DFT results

Within HSE06, a Zr atom (bonded to 7 O at 2.00 to 2.33 Å; 3.0 Å from the defect's centre; 1.1 Å into the orthorhombic Hf0.5Zr0.5O2 from the interface) at interstitial H (charge +1; 1.4 Å into the amorphous SiO2 from the interface) in a stack of interface model of orthorhombic Hf0.5Zr0.5O2(100) on a-SiO2 (remark: one small model of the interface; the alloy is an ordered stand-in) is found to have an IAO-derived net atomic charge q(Zr) in the ground state of 1.67 e.